According to r2SCAN+rVV10, Cs2HF (space group R-3m) (+2.4% uniaxial strain along [0001]) has a calculated energy band gap of 3.45 eV. According to GW (G0W0@PBE), trigonal Al5InN6 (space group P31m, No. 157) ((0001) plane strained biaxially by +3%) has a calculated energy band gap of 3.67 eV. At the vdW-DF-cx level, MoSeTe (space group P63mc) (+1% biaxial strain in the (0001) plane) shows a calculated energy band gap of 0.64 eV. At the DFT (LDA) level, rhombohedral MgPbSe2 (space group R3m, No. 160) shows a calculated energy band gap of 1.08 eV. At the DFT (PBE) level, CoPtGeSi (space group Pmm2) shows a calculated energy band gap of 0.00 eV. According to DFT (r2SCAN), trigonal ordered CdS0.5Se0.5 (space group P3m1, No. 156) has a calculated energy band gap of 1.20 eV. According to PBE0, hexagonal TiSiC2 (space group P63mc, No. 186) (under uniaxial strain of -1.5% in the [0001] direction) has a calculated energy band gap of 2.78 eV. According to mBJ, monoclinic BaNCSCl (space group P21/m, No. 11) has a calculated energy band gap of 5.06 eV.